Within PBE0-D3(BJ)/SMD//B3LYP-D4 with 12 explicit outer waters, the aqueous equilibrium [WO2(C6H4O2)(OH)(H2O)]⁻ + C6H6O2 ⇌ [WO(C6H4O2)2(OH)]⁻ + 2 H2O (ligand, in any protonation state: catecholate) (remark: not checked against measurements, and ωB97M-V/SMD's mean absolute error on binding constants is 2.5 log units) is found to have a log10 equilibrium constant (25 °C) of 0.3.
Within RPBE//r2SCAN+rVV10, the ligand transfer F* + BCl3 → Cl* + BFCl2, which hands Cl to a top La atom (originally bonded to 9 F; already with 2 Cl in place of as many F) on LaF3(0001) (1.33 nm² surface cell) (remark: r2SCAN+rVV10 missed its lab check on barriers; a more strongly bound state lies off this path; other bonds change too; the saddle may be that of another motion) is found to have an effective activation energy E_a,eff (largest uphill climb from any state to a later one, desorption included) of 0.17 eV.
Within DD-PBE0 on HSE06 geometries, Ga on Zr's site next to N on O's site in monoclinic ZrO2 (space group P21/c) (charge +1, spin 1/2, on the O site with 3 Zr at a mean 2.09 Å, about C1 symmetry, nucleus: Zr with 7 O at 2.01 to 2.38 Å and 1 N at 2.95 Å, 2.95 Å from the atom with the most spin) (remark: this charge is never the stable one; the isotropic part lacks core polarization) is found to have a ⁹¹Zr anisotropic hyperfine coupling constant b (A∥ = a + 2b) of -1.78 MHz.
Within ωB97M-V/C-PCM//B3LYP-D4, the aqueous cleavage of the Si-O bond of Si(OSiH3)F2-OSiH3 (a cluster model of SiO2) by water (6 further explicit waters, in pure water, associative path) (remark: this method missed its lab check; in ωB97M-V/SMD it lies below a neighboring minimum, so is no barrier from that side) is found to have a TS2 free energy vs. free reactants (2 H transfers, 25 °C) of 36.5 kJ/mol.
Within r2SCAN, AlAs (space group F-43m) (in shear on (001) along [100], other stresses relaxed) (remark: not checked against measurements) is found to have an engineering shear strain at peak shear stress of 31.5 %.
Interstitial B in Zn4SeS3 (space group P-43m) (an ordered alloy) was studied in r2SCAN with HSE06 band edges (remark: a lower state may be missing; an unsure finite-size correction; such peaks were too low in GaN), where its peak emission energy E_em for hole capture at charge +2 (if radiative) equals 0.81 eV.
Within rev-vdW-DF2, Si/Ti-terminated C54-TiSi2(131) slab with C in a subsurface interstitial position (a < b < c axes, 1.4 C atoms/nm² coverage, favoured site at most 2.15 Å below the surface) (remark: a host atom moved far off its site) is found to have a C height above the topmost atoms of the clean surface of -1.12 angstrom, a r(C–nearest Si) of 1.93 angstrom, a r(C–nearest Ti) of 2.35 angstrom and a partial charge on C from Bader analysis of -1.93 e.
CH3CH(CH3)OH on Mo(110) with 1.7 preadsorbed C6H6 per nm² (surface cell area 1.75 nm²) was studied in optB88-vdW//rev-vdW-DF2 (remark: the same calculation in rev-vdW-DF2 missed its lab check on clean surfaces), where its adsorption energy ΔE_ads (exothermic negative) equals -0.93 eV.